First-principles data

Compound, Space group, Method, Volume [Å³ per atom]
Se₄SCl₂, #5, r2SCAN+rVV10, 27.0
NH₄CuCl₃, #16, r2SCAN+rVV10, 14.5
AlInP₂, #26, r2SCAN, 23.0
γ-AlTi, -, r2SCAN, 16.1